## monoclinic (P21/c) HfO2 with Sr on 6.25% of the cation sites and compensating vacancies on 3.12% of the O sites, clamped to the polar phase's (111) plane at +2% biaxial strain, in its own lowest orientation, one quasi-random Hf30Sr2O62 cell
r2SCAN+rVV10 results
remark: not checked against measurements
pseudocubic lattice parameter, shortest axis: 4.987 angstrom
intermediate pseudocubic lattice parameter: 5.153 angstrom
longest edge of the pseudocubic cell: 5.297 angstrom

## substitutional I at a top-layer Si site of the Si-terminated C54-TiSi2(111) surface, axes a < b < c, I relaxes off the site
r2SCAN+rVV10 on rescaled rev-vdW-DF2 geometries results
remark: the same calculation in rev-vdW-DF2 missed its lab check on pure metals; the clean surface is partly reconstructed
formation energy of substitutional I on the Si site relative to HI(g) − 1/2 H2(g) and Si(s): -1.62 eV
E_segr from a like site at 4.4 Å depth to this site (negative if exothermic): -4.41 eV

## clean Cu(111) surface, tetrakis(dimethylamido)hafnium adsorbed on a full inhibitor layer of CF3COOH (bound by CF3COOH → C2O2F3* + ½ H2; 6.1 per nm²), 1.48 nm² cell, gas at 10 Pa
transition-state theory on optB88-vdW//r2SCAN+rVV10 results
remark: not checked against measurements; the adsorbed precursor is ionized, so this holds only at about one per cell; with estimated vibrations
log10 of the fractional coverage of physisorbed or chemisorbed intact molecules in equilibrium with the gas at 250 °C, not counting reactions: -3.3

## the aqueous cleavage of the Si-O bond of Si(OH)2-O in the ring Si(OH)2O(SiH2O)2 (a cluster model of strained SiO2) by acid hydrolysis with H3O⁺, 3 further explicit waters, etchant at 1 mol/L, associative path
ωB97M-V/SMD//B3LYP-D4 results
remark: this method missed its lab check; probably too high, as the hydronium must stay beside the bond
electronic energy of the reactant complex relative to the isolated reactants: -35.4 kJ/mol
relative electronic energy of TS1 (Si–O bond forming, separated reactants = 0): -1.3 kJ/mol
electronic energy change from the separated reactants to the first intermediate (adduct): -5.8 kJ/mol
relative electronic energy of TS2 (H transfer, separated reactants as zero): 27.8 kJ/mol
electronic energy ΔE of intermediate 2 (adduct) referenced to the free reactants: 22.7 kJ/mol
third-transition-state electronic energy ΔE measured from the isolated reactants (Si–O bond scission accompanied by H transfer): 24.6 kJ/mol